[r²SCAN+rVV10] amorphous Si3N4 with 4.3 NH2 and 4.3 NH per nm², reaction [C4H10O3Si]H* + HfCp(NMe2)3 → [C4H10O3Si]Hf(C5H5)(NMe2)2* + HNMe2 (HfCp(NMe2)3 = (cyclopentadienyl)tris(dimethylamido)hafnium) at a full inhibitor layer of butyltrihydroxysilane (bound by Si(nBu)(OH)3 + NH2* → SiC4H11O3* + NH3; 3.4 per nm²), 1.16 nm² cell (remark: an unconfirmed saddle; one patch of a glass that a learned potential made; the slab has a lower form): H–N distance between the reacting atoms in the transition state = 1.13 Å, Hf–O distance between the reacting atoms in the transition state = 2.96 Å, O–H distance between the reacting atoms in the transition state = 1.32 Å, Hf–N distance between the reacting atoms in the transition state = 2.21 Å
[r²SCAN+rVV10] hydroxylated m-ZrO2(-111) surface (4.5 bridging OH/nm²), reaction O-H* + Hf(NMe2)4 → O-Hf(NMe2)3* + HNMe2 (Hf(NMe2)4 = tetrakis(dimethylamido)hafnium) at a full inhibitor layer of butanal (bound by butanal + H* → C4H9O*; 3.0 per nm²), 1.33 nm² cell (remark: an unconfirmed saddle): H–N distance between the reacting atoms in the transition state = 1.43 Å, Hf–O distance between the reacting atoms in the transition state = 2.50 Å, O–H distance between the reacting atoms in the transition state = 1.13 Å, Hf–N distance between the reacting atoms in the transition state = 2.17 Å
[r²SCAN+rVV10] a-HfO2 slab with 6.7 surface OH per nm², reaction O-H* + Hf(NMe2)4 → O-Hf(NMe2)3* + HNMe2 (Hf(NMe2)4 = tetrakis(dimethylamido)hafnium) at a full inhibitor layer of trimethoxy(phenyl)silane (bound by SiPh(OMe)3 + H* → SiC8H11O2* + CH4O; 2.5 per nm²), less one molecule per cell,, 1.19 nm² cell (remark: a surface atom is drawn up, over an unknown barrier; an unconfirmed saddle; one patch of a glass that a learned potential made; the reference layer relaxed to a lower form): H–N distance between the reacting atoms in the transition state = 1.74 Å, Hf–O distance between the reacting atoms in the transition state = 2.78 Å, O–H distance between the reacting atoms in the transition state = 1.00 Å, Hf–N distance between the reacting atoms in the transition state = 2.09 Å